Calculated properties

Crystal & Symmetry & Case & Method & Remark & Result \\
\hline
VCu3 & P63/mmc & - & MACE-MPA-0 (machine-learned potential) & not the ground state & shear modulus (Hill average) 48.27 GPa; Young's modulus (Hill average) 129.0 GPa; elastic constant C11 193.8 GPa; elastic constant C12 121.0 GPa; elastic constant C13 75.26 GPa; elastic constant C33 249.4 GPa \\
NbCo$_3$NiAg & R3m & - & PBEsol+DMFT & - & calculated band gap 0.00 eV \\
CS14 & R-3m & at 2 GPa & HSE06+D3 & - & calculated band gap 3.46 eV \\
ScGaInAlN$_4$ & Pm & - & PET-OMat-S (machine-learned potential) & - & formation energy -0.86 eV/atom \\
Ag$_2$ZnSnS$_2$Te$_2$ & Fmm2 & - & MACE-MPA-0 (machine-learned potential) & - & volume 28.0 Å³/atom \\
La4PtO8 & Cmmm & - & mBJ & - & calculated smallest direct gap 2.820 eV \\
2H-niobium diselenide & P6$_3$/mmc & under uniaxial strain of -1% in the [11$\bar{2}$0] direction & TPSS & - & density of states within about 0.2 eV of the Fermi level 0.935 states/eV per atom \\
scheelite-type NaO4I & I41/a & -1% biaxial strain in the (001) plane & LDA & - & calculated band gap 1.20 eV \\